Compound	Space group	Functional	Single-layer strain on separation from the parent crystal [%]	Interlayer d-spacing of the bulk [Å]	Minimum interatomic separation between neighbouring layers [Å]
BiNi2Te2	P63/mmc	r2SCAN+rVV10	-0.9	8.00	3.69
CoAl2Se4	R-3m	r2SCAN+rVV10	0.0	12.81	4.01
Ti2TaSe6	P-31m	r2SCAN+rVV10	0.0	6.16	3.65
SrCoB	P4/nmm	r2SCAN+rVV10	-0.4	8.78	4.54
Sm2Te5	Cmcm	r2SCAN+rVV10	0.0	22.06	4.33
Pt2Bi3Te	P-3m1	r2SCAN+rVV10	1.1	5.55	3.44
Mg2In2S5	P-3m1	r2SCAN+rVV10	0.0	15.65	3.77
HfTe	P4/nmm	r2SCAN+rVV10	-0.4	7.20	3.88